AuCuSn2 (P3m1), -1.2% biaxial strain in the (0001) plane | GGA-PBE | volume 21.1 Å3/atom
InGaSb2 (P3m1), +1% biaxial strain in the (0001) plane | PBE+D3 | theoretical VBM–CBM gap 0.00 eV [measured: unstrained Ga0.5In0.5Sb (alloy, F-43m): band gap = 0.34 eV]